First-principles data

TiVSi2 in Cmmm by PET-OMat-S (machine-learned potential) => formation energy -0.40 eV per atom
beta-TaNO(0 0 1) in P21/c, 10.1 Å film by DFT-LDA => ionization potential 7.20 eV
rhombohedral Sb(0001) in R-3m, 7.3 Å film by GGA-PBEsol => density of states within about 0.2 eV of the Fermi level 0.106 states/eV per atom
SrCaTi2O6 in Fm-3m by PET-OMat-S+D3(BJ) (machine-learned potential) => shear modulus (Hill average) 109.7 GPa, Young's modulus (Hill average) 273.0 GPa